First-principles data

TiCa₂O₄ (111) surface (Pbam) by r2SCAN => ionisation energy 4.8 eV
CsBC2O6 (I-42d), (110) surface by r2SCAN => ionisation energy 7.6 eV
Mg2SiO4 (Cmmm), (201) surface by r2SCAN => ionisation energy 5.9 eV
naphthalene (C₁₀H₈), (001) slab by r²SCAN+rVV10 => ionisation energy 5.1 eV
Na₂Rb₂CsSiP₃ (001) surface (Cmce) by r2SCAN => ionisation energy 1.5 eV
ZrZnN₂ (101̄4) surface (R3̄m) by r2SCAN => ionisation energy 4.3 eV
Mn₂BaTe₂S (011) surface (Pmmn) by r²SCAN+rVV10 => ionisation energy 4.9 eV
Zn₄Mg₄CaP₆ (0001) surface (P3̄m1) by r2SCAN => ionisation energy 5.0 eV
CsHgTeO3 (R-3m), (0001) surface by r2SCAN => ionisation energy 4.5 eV
tephroite (Mn₂SiO₄), (010) slab by r²SCAN+U => ionisation energy 4.5 eV
MoCrO₃ (011) surface (P2/c) by r²SCAN+U => ionisation energy 4.7 eV
Bi₂GeSe₄ (0001) surface (R3̄m) by r²SCAN+rVV10 => ionisation energy 5.9 eV
AlH₆P₃O₁₂ (112̄0) surface (R3c) by r²SCAN+rVV10 => ionisation energy 7.4 eV
RuCrNdSrO₆ (100) surface (P2₁) by r2SCAN (remark: 4f levels left out) => ionisation energy 4.7 eV
BeB₂C₂ (100) surface (Pmmn) by r2SCAN => ionisation energy 3.7 eV
Cr₈Zn₂CuGdS₁₆ (112̄0) surface (R3m) by r2SCAN => ionisation energy 5.5 eV
C36N2S5 (C2), (100) surface by r²SCAN+rVV10 => ionisation energy 4.9 eV
TiBaCs₂Se₅ (011) surface (Pnma) by r²SCAN+rVV10 => ionisation energy 3.9 eV
SrSiAs2 (I-42d), (110) surface by r2SCAN => ionisation energy 4.1 eV
PdS₂O₇ (100) surface (Cmcm) by r²SCAN+rVV10 => ionisation energy 7.2 eV
MoNaKO₄ (112̄0) surface (P3m1) by r2SCAN => ionisation energy 6.7 eV
HgAuCs (001) surface (Pnma) by r2SCAN => ionisation energy 3.7 eV
InScRb₂F₆ (111) surface (Fm3̄m) by r2SCAN => ionisation energy 4.6 eV
Sb₂Po₂S (0001) surface (R3̄m) by r²SCAN+D4 => ionisation energy 4.6 eV